Calculated properties

1. cubic perovskite RbNbO₃: r2SCAN+rVV10 compression modulus 196 GPa
2. HfZrSe₂Te₂ (space group P2/m): rVV10 theoretical band gap E_g 0.00 eV
3. Pb₂SnS₂Se (space group Imm2): MACE-MPA-0 (machine-learned potential) frequency of the lowest Γ-point optical mode (negative values denote imaginary frequencies) -99.08 1/cm
4. GeScSb₃S₇ (space group P3m1), ε_[0001] = -2%, uniaxial: r2SCAN+rVV10 theoretical minimum direct energy gap 0.707 eV
5. VWSSe₃ (space group P3m1): rev-vdW-DF2 density of electronic states g(E) within roughly 0.2 eV on either side of the Fermi level 0.360 states/eV per atom, near-E_F spin polarization -40.68 %, maximum site-projected spin moment 0.715 μB
6. AlB5P6 (space group Amm2): GFN1-xTB (tight binding) mean atomic volume 17.6 Å3/atom
7. Ni2GeSi (space group P21): PET-OMat-S (machine-learned potential) Hill shear modulus 32.80 GPa, Hill-averaged Young's modulus 91.46 GPa
8. Y₂Sc₂AlN₅ (space group R3m): SevenNet-l3i5 (machine-learned potential) frequency of the lowest Γ-point optical mode (negative values denote imaginary frequencies) 91.28 1/cm